## orthorhombic CsLaSiO4 (#19)
hybrid DFT (HSE06) results
calculated energy gap: 6.29 eV

## trigonal Sb2Te3 (#164), temperature: 300
Boltzmann equation in r²SCAN+rVV10 results
directionally averaged lattice thermal conductivity κL at 300 K from the r2SCAN phonon BTE: 1.70 W/(m·K)
minimum principal component of κph(300 K) from the BTE at the r²SCAN level: 0.55 W/(m·K)
ratio of maximum to minimum directional lattice thermal conductivity at 300 K from the Boltzmann transport equation with the r2SCAN functional: 4.12
⟨Γ/ω⟩ (phonon BTE, r2SCAN, 300 K): 3.25 %
r2SCAN BTE coherent share of κ_lat at 300 K: 7.90 %
measured: Sb2Te3 (R-3m): thermal conductivity 4.2 W/(m K) (p-type, total)

## rhombohedral TaAs2S2 (#166)
r²SCAN+rVV10 results
atomic volume: 21.6 A^3/atom

## Ba3Sr2In2Se6 (R-3m), carriers: holes, per-atom: 0.05
DFT-PBEsol results
Tc at a hole doping level of 0.05 per atom: 4.7 K
critical temperature for superconductivity in anisotropic theory under p-type doping of 0.05 holes per atom: 4.6 K
e-ph coupling parameter with 0.05 electrons removed per atom: 1.13
logarithmically averaged phonon frequency ωln for hole doping of 0.05 per atom: 4.8 meV

## double perovskite Bi2NiMnO6 (#14)
r²SCAN+U results
magnetization M: 0.50 μB/atom
measured: Bi2NiMnO6 (monoclinic double perovskite, C2): saturation moment per atom 0.41 μB (ceramic, 5 K, magnetic hysteresis loop)

## Pt3Si2 (P21/m), (101) surface
DFT (r2SCAN) results
vacuum work function: 5.31 eV

## orthorhombic cerium vanadium oxide (CeV4O12) (#60)
DFT (r2SCAN) results
position of the strongest IR band: 785 cm^-1
IIR of the most intense line: 8946 km/mol per formula unit
volume-normalized sum of all IR mode intensities: 101.98 km/mol per Å³
relative contribution of the strongest band to the total infrared intensity: 30 %
frequency of the highest optical mode at q = 0 neglecting LO–TO splitting: 1022 cm^-1

## CuPt-ordered InAlP2 (R3m)
DFT (r2SCAN) results
atomic volume: 23.0 A^3/atom